DFT results

Calculations on an O atom (bonded to 3 In and 1 Ga; 3.05 Å from the defect) at an O vacancy holding one H (charge +1; as H on metal; the missing O was bonded to 1 In, 1 Ga and 1 Zn; nearest metals Ga at 2.0 Å, In at 2.3 Å, Zn at 2.5 Å, Ga at 2.8 Å and Ga at 3.2 Å) in a-InGaZnO4 with r2SCAN (remark: such values missed their lab check; a learned potential made the glass) yield a ¹⁷O quadrupole coupling constant (C_Q) of 1.41 MHz and an electric-field-gradient (EFG) asymmetry η of 0.13.